Computed values

r2SCAN run on sigma-5 (210)[001] symmetric tilt grain boundary in fcc Cu with Pb impurity, substituting for Cu 2.6 Å from the boundary plane, one solute atom per 0.86 nm² (remark: this method missed its lab check) finished: ΔE_seg (bulk Cu substitutional reference, negative = exothermic segregation) = -0.23 eV